Simulation summary

r²SCAN predicts that Ga₄NiRhY₂ (space group Amm2) has a bulk modulus of 102 GPa.
r²SCAN+rVV10 predicts that Al₂ILa₂ (space group P6₃/mmc) has a Drude plasma energy ħΩ_p of 2.92 eV, a vF,rms of 5.15 ×10⁵ m/s, a resistivity–mean free path product (ρλ) of 30.2 ×10⁻¹⁶ Ω m², a lowest plasma frequency ωp of 1.31 eV, a maximum Drude plasma frequency of 3.45 eV and a ρλ product along the best axis of 21.8 ×10⁻¹⁶ Ω m².
r²SCAN predicts that Nb2Ni2Sn (space group Cmmm) has an unscreened Drude plasma energy of 4.23 eV, a lowest of the three principal unscreened plasma energies of 3.24 eV, a lowest bulk plasmon energy of 17.47 eV, a solar absorptance at zero transmittance of 42 %, a daylight transmittance of a 10 nm film of 16 % and an energy width ΔE of the hyperbolic window of 0.00 eV.
r²SCAN+rVV10 predicts that C₄H₇NO₂S (space group P2₁2₁2₁) has a me* of 5.80 m_0.
HSE gives MnO₆RhSn (space group P4₂nm) a maximum absolute site-projected moment within Mn spheres of 2.66 Bohr magnetons, a maximum absolute site-projected moment within Rh spheres of 0.56 Bohr magnetons and a maximum absolute site-projected moment within O spheres of 0.11 Bohr magnetons.
r²SCAN+rVV10 predicts that CoCrSe₄ (space group P2/m) has an electric field gradient Vzz at Co of 2.13 ×10²¹ V/m², a (Vxx − Vyy)/Vzz at the Co site of 0.72, an abs(CQ) for Co of 21.6 MHz, a highest NQR transition frequency for Co of 4.38 MHz, an electric field gradient Vzz at Cr of -0.63 ×10²¹ V/m² and a (Vxx − Vyy)/Vzz at the Cr site of 0.74.
r²SCAN gives MoRh₄W (space group C2/m) a W-5d N(EF) per eV per W atom of 0.69, a Mo-4d N(EF) per eV per Mo atom of 0.85 and a Rh-4d N(EF) per eV per Rh atom of 1.00.
r²SCAN+rVV10 gives ICl (iodine monochloride) (space group P2₁/c) a calculated smallest direct gap of 2.01 eV and a bandgap calculated with spin–orbit coupling (SOC) of 1.84 eV.
r²SCAN+U predicts that Cl₆Cs₃U (space group P2₁/c) has a magnetic moment of 0.30 μB/atom.
r²SCAN predicts that Sc3Mg3In2 (space group Pm) has a calculated bandgap energy of 0.00 eV.
r²SCAN gives Pd5Sn7 (space group I4mm) a real part of the relative permittivity at 633 nm of -9.7 and an imaginary part of the dielectric function at 633 nm of 24.
r²SCAN+rVV10 gives Cl₆PoTl₂ (space group P2₁/c) a mean atomic volume of 29.1 Å3/atom.